Task: estimate the PBEsol result for Yb4P2O (space group I4/mmm).
Answer: softest optical mode frequency at q = 0 (negative if unstable) 53.85 cm⁻¹, onset energy of strong light absorption (abs. coeff. 10/μm) 1.995 eV, reflectance at 589 nm 32.62 %, n at 589 nm 3.552, imaginary refractive index (589 nm) 0.605 and n at 193 nm 1.565

Q: What does PBEsol give for AlPd7 (space group I4/mmm)?
A: The softest optical mode frequency at q = 0 (negative if unstable) is 102.0 cm⁻¹.

Task: estimate the r2SCAN result for UNaSe4 (space group R-3m).
Answer: softest optical mode frequency at q = 0 (negative if unstable) 47.31 cm⁻¹

Q: What does r2SCAN give for GdAu2Pb (space group Fm-3m)?
A: The softest optical mode frequency at q = 0 (negative if unstable) is 69.87 cm⁻¹.

Task: estimate the PBEsol result for Nb2Mn3Pd (space group P63/mmc).
Answer: softest optical mode frequency at q = 0 (negative if unstable) 78.78 cm⁻¹

Task: estimate the CHGNet 0.3.0 (machine-learned potential) result for Zr6C2O (space group P4_2/mnm).
Answer: softest optical mode frequency at q = 0 (negative if unstable) -73.29 cm⁻¹

Q: What does PET-OMat-S (machine-learned potential) give for Pd5CoSi3 (space group I-4m2)?
A: The softest optical mode frequency at q = 0 (negative if unstable) is 80.89 cm⁻¹.

Q: What does PBEsol give for Ag3SeO3F3 (space group R3)?
A: The softest optical mode frequency at q = 0 (negative if unstable) is -106.9 cm⁻¹.